| Formula | System | Theory | Remark | Result |
|---|---|---|---|---|
| CH$_3$NH on the (111) surface of copper | - | r2SCAN+rVV10//rev-vdW-DF2 | the same calculation in rev-vdW-DF2 missed its lab check | formation energy referenced to gas-phase CH$_4$, NH$_3$ and H$_2$ 0.96 eV |
| N$_2$ molecule at an interstitial site in amorphous InGaZnO with an In:Ga:Zn ratio of 4:1:1 | relative to N$_2$ gas with E$_F$ at the conduction band minimum, for a void-adjacent site whose q = 0 configuration is molecular N$_2$ with neither N metal-bound | r2SCAN meta-GGA | a learned potential made the glass; not checked against measurements; without dispersion; one site in one model | formation energy of the defect in the 0 charge state 1.08 eV |
| Ti(N(CH3)2)CpN adsorbed on N/Ti-terminated TiN(100) | - | r2SCAN+rVV10//rev-vdW-DF2 | the same calculation in rev-vdW-DF2 missed its lab check | formation energy relative to Ti(s), CH$_4$(g), NH$_3$(g) and H$_2$(g) 4.75 eV |
| Ru(cyclo[CH2CHCHCHCHCH])(cymene) adsorbed on Ru(10-11) | cymene: p-cymene | rev-vdW-DF2 | this method missed its lab check | energy of formation from Ru(s), CH$_4$(g) and H$_2$(g) 11.05 eV |
| MoO(CH$_2$CHCH$_2$) adsorbed on Mo(110) with an O precoverage of 10.7 nm⁻² | surface cell area 1.12 nm² | optB88-vdW//rev-vdW-DF2 | the same calculation in rev-vdW-DF2 missed its lab check on clean surfaces; the layer rearranges into a higher form than its reference, and a lower one may exist; the layer has a lower arrangement that the search missed | formation energy relative to Mo(s), CH$_4$(g), H$_2$O(g) and H$_2$(g) 2.02 eV; adsorption energy difference from the bare surface (positive if weaker) 1.64 eV |
| CF$_2$ on the (211) surface of rhodium | - | RPBE//rev-vdW-DF2 | the same calculation in rev-vdW-DF2 missed its lab check | formation energy referenced to gas-phase HF, CH$_4$ and H$_2$ 2.20 eV |
| cyclo[C(CH2CH3)(SiH2)CHCHCHCH] adsorbed on Ni-terminated δ-Ni2Si(100) (axes b < a < c) | - | r2SCAN+rVV10//rev-vdW-DF2 | the same calculation in rev-vdW-DF2 missed its lab check | formation energy referenced to gas-phase CH$_4$, SiH$_4$ and H$_2$ 4.79 eV |
| CHCC adsorbed on Al/Ir-terminated IrAl(110) | - | optB88-vdW//rev-vdW-DF2 | the same calculation in rev-vdW-DF2 missed its lab check | formation energy relative to CH$_4$(g) and H$_2$(g) 5.25 eV |
| CH$_3$NH adsorbed on the (111) facet of CoSi$_2$ with Si as the terminating layer | - | RPBE//rev-vdW-DF2 | the same calculation in rev-vdW-DF2 missed its lab check | formation energy referenced to gas-phase CH$_4$, NH$_3$ and H$_2$ 0.76 eV |
| V_Al at the fcc Al(111) surface | larger supercell (150 sites), unreconstructed surface | GGA-PBEsol | not checked against measurements | E$_{form}$ vs. bulk 0.53 eV |
| Al(N(CH3)2)(Me-amd) adsorbed on Al-terminated RuAl(100) | Me-amd: N,N'-dimethylacetamidinate | RPBE//rev-vdW-DF2 | the same calculation in rev-vdW-DF2 missed its lab check | formation energy relative to Al(s), CH$_4$(g), NH$_3$(g) and H$_2$(g) 6.64 eV |
| SiH$_3$SiHSiH$_3$(ads) on C54-TiSi$_2$(111) (Si-term., 10.3 Cl/nm² preadsorbed) | surface cell area 1.36 nm² | rev-vdW-DF2 | this method missed its lab check on clean surfaces; the surface itself rearranges; the layer rearranges into a higher form than its reference, and a lower one may exist; an adsorbed state may be short-lived; the layer has a lower arrangement that the search missed; may include a further rebuilding of the surface | formation energy relative to SiH$_4$(g) and H$_2$(g) 0.24 eV; adsorption energy difference from the bare surface (positive if weaker) 0.98 eV |
| Pt(CH$_2$)(CH$_3$)(CO)$_2$ adsorbed on Si-terminated PtSi(011) (axes b < a < c) | - | RPBE//rev-vdW-DF2 | the same calculation in rev-vdW-DF2 missed its lab check | formation energy relative to Pt(s), CH$_4$(g), H$_2$O(g) and H$_2$(g) 5.74 eV |
| O interstitial in amorphous In-Ga-Zn-O (In:Ga:Zn = 3:1:2) | site with a peroxide configuration at q = 0, O–Ga = 1.89 Å and O–In = 2.25 Å on one O, O–In = 2.29 and 2.31 Å on the other, E$_F$ at the CBM, referenced to ½O$_2$ | r2SCAN meta-GGA | a learned potential made the glass; not checked against measurements, and a related check on crystals missed; a single hole may be bound too weakly; one site in one model; a lower form of another sort isn't counted; the holes would rather be in the valence band | formation energy of the defect in the -1 charge state 0.76 eV |
| SiCl$_2$N(CH$_3$)$_2$ adsorbed on the (111) facet of NiSi$_2$ with Si as the terminating layer | - | RPBE//rev-vdW-DF2 | the same calculation in rev-vdW-DF2 missed its lab check | formation energy relative to CH$_4$(g), NH$_3$(g), SiH$_4$(g), HCl(g) and H$_2$(g) 0.47 eV |
| Cl_O in low-density a-InGaZnO$_4$ (4.75 g/cm³) | host O site (original neighbors: Ga 1.83 Å, Zn 2.00 Å, In 2.06 Å), Fermi level: CBM, references: 1/2 Cl$_2$, 1/2 O$_2$ | HSE06 hybrid DFT | a learned potential made the glass; not checked against measurements; one site in one model | formation energy of the defect in the +1 charge state 1.79 eV |
| F interstitial in amorphous In-Ga-Zn-O (In:Ga:Zn = 1:3:6) | fluoride site at q = -1, bond lengths F–Ga 1.99 Å and F–Zn 2.00 Å, E$_F$ at the CBM, referenced to ½F$_2$ | DD-PBE0 | a learned potential made the glass; not checked against measurements; one site in one model | formation energy of the defect in the -1 charge state -3.78 eV |
| BN adsorbed on Si-terminated IrSi(011) (axes b < a < c) | - | RPBE//rev-vdW-DF2 | the same calculation in rev-vdW-DF2 missed its lab check | formation energy referenced to gas-phase BH$_3$, NH$_3$ and H$_2$ -0.25 eV |
| N on O's site in amorphous In-Ga oxide (In:Ga = 1:1) | at an O site originally bonded to Ga at 1.81 Å, In at 2.05 Å, In at 2.21 Å, Fermi level at the conduction band minimum, against ½N2 and ½O2 | r2SCAN meta-GGA | a learned potential made the glass; not checked against measurements, and a related check on crystals missed; one site in one model | formation energy of the defect in the +1 charge state 5.39 eV; formation energy of the defect in the -1 charge state 4.17 eV |
| cyclo-CH$_2$CH$_2$CH$_2$CH$_2$CH adsorbed on Ir(111) | - | rev-vdW-DF2 | this method missed its lab check | formation energy relative to CH$_4$(g) and H$_2$(g) 3.19 eV |
| substitutional chlorine impurity (Cl_O) in an amorphous oxide of In and Ga in the atomic ratio 3:1 | O site, pre-defect bonds 1.89/1.98 Å to Ga and 2.15/2.45 Å to In, E$_F$ = E$_C$, vs. ½Cl$_2$ and ½O$_2$ | DD-PBE0 | a learned potential made the glass; not checked against measurements; one site in one model | formation energy of the defect in the +1 charge state 2.40 eV |
| CCCHCCF adsorbed on θ-CuAl$_2$(001) with Al termination | - | rev-vdW-DF2 | this method missed its lab check | formation energy referenced to gas-phase CH$_4$, HF and H$_2$ 7.76 eV |
| amorphous Ga$_2$O$_3$ containing one interstitial O$_2$ molecule | E$_F$ = E$_{CBM}$, with respect to O$_2$(g), site bordering a void, geometry at charge 0: spin-triplet O$_2$, both O atoms without metal bonds | r2SCAN meta-GGA | a learned potential made the glass; not checked against measurements, and a related check on crystals missed; without dispersion; one site in one model | formation energy of the defect in the 0 charge state -0.08 eV; formation energy of the defect in the -1 charge state -0.10 eV; formation energy of the defect in the -2 charge state -0.75 eV |
| iPr-amd adsorbed on Ni/Si-terminated NiSi(111) | iPr-amd: N,N'-diisopropylacetamidinate | optB88-vdW//rev-vdW-DF2 | the same calculation in rev-vdW-DF2 missed its lab check | formation energy referenced to gas-phase CH$_4$, NH$_3$ and H$_2$ 4.39 eV |
| ring-C6 adsorbed on Si-terminated MnP-type RhSi(011) (axes b < a < c) | ring-C6: a ring of bare carbon atoms | rev-vdW-DF2 | this method missed its lab check | formation energy relative to CH$_4$(g) and H$_2$(g) 12.68 eV |
| CHC on Al/Sc-terminated Al$_3$Sc(111) with 13.8 preadsorbed N atoms/nm² | surface cell area 1.16 nm² | optB88-vdW//rev-vdW-DF2 | the same calculation in rev-vdW-DF2 missed its lab check on clean surfaces; the surface itself rearranges; the layer rearranges into a lower form than its reference; the layer is metastable | formation energy relative to CH$_4$(g) and H$_2$(g) 2.93 eV; adsorption energy difference from the bare surface (positive if weaker) 0.07 eV |
| cyclo[CH(SiH$_2$)CHCHCHCH] adsorbed on MoSi$_2$(112), tetragonal polymorph, Si-terminated | - | r2SCAN+rVV10//rev-vdW-DF2 | the same calculation in rev-vdW-DF2 missed its lab check; the surface itself rearranges; some starts fell apart, so it may be short-lived | formation energy referenced to gas-phase SiH$_4$, CH$_4$ and H$_2$ 4.67 eV |
| Si-terminated TiSi(210) (lattice constants b < c < a) with adsorbed SiBr | - | r2SCAN+rVV10//rev-vdW-DF2 | the same calculation in rev-vdW-DF2 missed its lab check; some starts fell apart, so it may be short-lived | formation energy referenced to gas-phase SiH$_4$, HBr and H$_2$ -1.14 eV |
| CH$_3$C adsorbed on the (110) facet of Mo$_5$Si$_3$ with Si as the terminating layer | - | rev-vdW-DF2 | this method missed its lab check | formation energy relative to CH$_4$(g) and H$_2$(g) 1.36 eV |
| atomic H adsorbed on Sc/Si-terminated ScSi(010) (axes c < a < b) | - | r2SCAN+rVV10//rev-vdW-DF2 | the same calculation in rev-vdW-DF2 missed its lab check | formation energy referenced to gas-phase H$_2$ -0.43 eV |
| near-interfacial H_i defect in an a-ZrO$_2$/a-Al$_2$O$_3$ stack | site in a-Al$_2$O$_3$ at 2.7 Å from interface no. 1, bound to 1 O in the +1 state and to 1 Al in the -1 state, Fermi energy at the a-ZrO$_2$ valence band edge, vs. H$_2$ molecules | HISS | one site in one model; not checked against measurements | formation energy, charge state +1 -4.01 eV; formation energy, charge state 0 2.54 eV; formation energy, charge state -1 5.47 eV |
| substitutional F at the O site in a-InGaZnO with In:Ga:Zn = 2:1:3 | E$_F$ = E$_C$, relative to ½F$_2$ and ½O$_2$, O site with In neighbors at 2.15, 2.18, 2.22 and 2.28 Å in the pristine host | HSE06 hybrid DFT | a learned potential made the glass; not checked against measurements; one site in one model | formation energy of the defect in the +1 charge state -1.42 eV |